Calculated properties

Compound, System, Functional, Remark, Harmonic frequency of the defect's highest localized mode with the host clamped [cm^-1], net atomic charge of that O from Bader analysis [e]
"O interstitial defect in amorphous InGaZnO₄, cooling rate = 270 K/ps", "charge -2, as an oxide ion, with O bonded to Ga at 1.84 Å, Ga at 1.94 Å, Ga at 2.04 Å, In at 2.60 Å", r²SCAN, a learned potential made the glass, 658, -1.34